Calculated properties

| compound | symmetry | case | method | remark | result |
|---|---|---|---|---|---|
| zincblende ZnSe | F-43m | Ti(i) | G0W0 from r2SCAN + r2SCAN relaxation energies | a lower state may be missing; less sure for a partly filled d or f shell; a charge may not be stable; an unsure finite-size correction; the host's gap may be too narrow; not converged with the cell's size; not checked against measurements | trap level Et − Ev (+4/+3) 0.43 eV |
| SiCl2I2* → SiClI2* + Cl* on the Si/Ti-terminated C54-TiSi2(131) surface (lattice parameters a < b < c) | - | - | harmonic transition-state theory on r2SCAN+rVV10//rev-vdW-DF2 | the same calculation in rev-vdW-DF2 missed its lab check on barriers; an adsorbate has partly split; it probably has a faster way to split | log₁₀ of the forward rate constant kf (s⁻¹) at 200 °C 12.4; log₁₀ of the forward rate constant kf (s⁻¹) at 300 °C 12.4; log₁₀ of the forward rate constant kf (s⁻¹) at 400 °C 12.5 |